First-principles data

Q: What does r2SCAN+SOC give for a (110) slab of TiPtAu (space group #107) (thickness t = 11.8 Å)?
A: The mean density of states in a window of roughly ±0.2 eV centred on EF is 0.516 states/eV per atom.

Q: What does hybrid DFT (HSE06) give for BaMg3La2 (space group #123)?
A: The mean density of states in a window of roughly ±0.2 eV centred on EF is 0.776 states/eV per atom.

Task: estimate the GAM result for the (001) surface of NbCo (space group Pnma) (10.0 Å film).
Answer: mean density of states in a window of roughly ±0.2 eV centred on EF 0.999 states/eV per atom

Q: What does DFT (PBEsol) give for a (110) slab of Mg3Sc4Al (space group #123) (thickness t = 4.9 Å) (remark: doubtful)?
A: The mean density of states in a window of roughly ±0.2 eV centred on EF is 1.454 states/eV per atom.

Task: estimate the r2SCAN-L result for V4W (space group #166).
Answer: mean density of states in a window of roughly ±0.2 eV centred on EF 1.478 states/eV per atom

Q: What does TASK give for a (100) slab of RhIr2Te6 (space group #12) (thickness t = 10.0 Å)?
A: The mean density of states in a window of roughly ±0.2 eV centred on EF is 0.432 states/eV per atom.

Q: What does HISS give for HfZr2TiN4 (space group #187)?
A: The mean density of states in a window of roughly ±0.2 eV centred on EF is 0.232 states/eV per atom.

Task: estimate the DFT (r2SCAN) result for a thin film exposing the (10-10) face of Y2RhGa3 (~14 Å thick, indexed on the ordered crystal's axes, outermost Ga replaced by Pb).
Answer: mean density of states in a window of roughly ±0.2 eV centred on EF 0.419 states/eV per atom

Q: What does rev-vdW-DF2 give for an ultrathin sheet of Ni5AsTe2 (space group #139) (3-layer)?
A: The mean density of states in a window of roughly ±0.2 eV centred on EF is 0.752 states/eV per atom.

Task: estimate the DFT (PBEsol) result for Pd2Ni3GeSi3 (space group #38).
Answer: mean density of states in a window of roughly ±0.2 eV centred on EF 0.348 states/eV per atom, VRH shear modulus G 44.19 GPa, E_VRH 122.4 GPa, Hill-averaged Poisson ratio 0.385, polycrystalline longitudinal sound velocity 5.480 km s⁻¹ and isotropic aggregate VS 2.369 km s⁻¹

Task: estimate the DFT (LDA) result for Hf3Si (space group #139).
Answer: mean density of states in a window of roughly ±0.2 eV centred on EF 0.765 states/eV per atom and average band velocity magnitude at EF 3.501 10⁵ m/s

Q: What does DFT (PBEsol) give for the (110) surface of Ta4Rh (space group I4/m) (5.0 Å film)?
A: The mean density of states in a window of roughly ±0.2 eV centred on EF is 1.488 states/eV per atom.

Task: estimate the DFT (r2SCAN) result for a (10-10) slab of ScAuIn (space group #194) (thickness t = 4.1 Å).
Answer: mean density of states in a window of roughly ±0.2 eV centred on EF 0.592 states/eV per atom

Q: What does HISS give for a (110) slab of Hf2PdCu (space group #123) (thickness t = 4.6 Å)?
A: The mean density of states in a window of roughly ±0.2 eV centred on EF is 1.035 states/eV per atom.

Task: estimate the WC result for the (010) surface of CaNi2P4 (space group Fddd) (6.9 Å film).
Answer: mean density of states in a window of roughly ±0.2 eV centred on EF 0.379 states/eV per atom

Q: What does vdW-DF3-opt2 give for the (100) surface of BaRh2Zn2 (space group I4/mmm) (9.0 Å film)?
A: The mean density of states in a window of roughly ±0.2 eV centred on EF is 0.637 states/eV per atom.

Task: estimate the MGGAC result for the (100) surface of SrNiSi3 (space group I4mm) (12.4 Å film) (remark: doubtful).
Answer: mean density of states in a window of roughly ±0.2 eV centred on EF 0.319 states/eV per atom

Task: estimate the WC result for Pt3In (space group #194).
Answer: mean density of states in a window of roughly ±0.2 eV centred on EF 0.853 states/eV per atom

Q: What does DFT (PBEsol) give for a (001) slab of SrNiSi (space group #198) (thickness t = 9.4 Å)?
A: The mean density of states in a window of roughly ±0.2 eV centred on EF is 0.641 states/eV per atom.

Task: estimate the r2SCAN+SOC result for a (001) slab of DyNiIn2 (space group #63) (thickness t = 3.7 Å).
Answer: mean density of states in a window of roughly ±0.2 eV centred on EF 1.409 states/eV per atom, largest on-site spin moment 4.366 μB and largest single-atom μ_orb (magnitude) 0.866 μB

Q: What does DFT (PBEsol) give for a (100) slab of La5GaSe4 (space group #87) (thickness t = 4.8 Å)?
A: The mean density of states in a window of roughly ±0.2 eV centred on EF is 0.819 states/eV per atom.

Q: What does DFT (PBEsol) give for a (100) slab of BaIr2In5 (space group #71) (thickness t = 8.7 Å)?
A: The mean density of states in a window of roughly ±0.2 eV centred on EF is 0.611 states/eV per atom.

Q: What does DFT (PBEsol) give for a (001) slab of NbNiGe (space group #139) (thickness t = 12.9 Å)?
A: The mean density of states in a window of roughly ±0.2 eV centred on EF is 0.822 states/eV per atom.

Task: estimate the DFT (LDA) result for a sheet of SnAsSe3 (space group P63mc) (2 layers).
Answer: mean density of states in a window of roughly ±0.2 eV centred on EF 0.523 states/eV per atom

Q: What does r2SCAN+SOC give for a sheet of Ta2W2MoS10 (space group Cm) (2 layers)?
A: The mean density of states in a window of roughly ±0.2 eV centred on EF is 0.215 states/eV per atom.

Task: estimate the DFT (PBEsol) result for a (001) slab of GdP (space group #225) (thickness t = 11.3 Å).
Answer: mean density of states in a window of roughly ±0.2 eV centred on EF 0.087 states/eV per atom and largest on-site spin moment 6.803 μB

Task: estimate the DFT (PBEsol) result for the (100) surface of W4Mn (space group I4/m) (10.3 Å film) (remark: doubtful).
Answer: mean density of states in a window of roughly ±0.2 eV centred on EF 0.877 states/eV per atom, spin polarisation near the Fermi level -17.63 % and largest on-site spin moment 2.161 μB

Q: What does r2SCAN-L give for a thin film exposing the (10-11) face of Mg2LaAs2 (~10 Å thick, indexed on the ordered crystal's axes, outermost As replaced by Bi)?
A: The mean density of states in a window of roughly ±0.2 eV centred on EF is 0.565 states/eV per atom.

Q: What does DFT (LDA) give for a (110) slab of BaPt2Sb2 (space group #12) (thickness t = 19.1 Å)?
A: The mean density of states in a window of roughly ±0.2 eV centred on EF is 0.519 states/eV per atom.

Q: What does WC give for a (100) slab of Zr2AuAg (space group #139) (thickness t = 10.6 Å)?
A: The mean density of states in a window of roughly ±0.2 eV centred on EF is 1.301 states/eV per atom.

Q: What does DFT (PBEsol) give for a (110) slab of Sc4ZrAg5 (space group #123) (thickness t = 4.7 Å)?
A: The mean density of states in a window of roughly ±0.2 eV centred on EF is 1.447 states/eV per atom.

Q: What does DFT (r2SCAN) give for the (100) surface of Ir8Cu (space group I4/mmm) (16.2 Å film)?
A: The mean density of states in a window of roughly ±0.2 eV centred on EF is 1.211 states/eV per atom.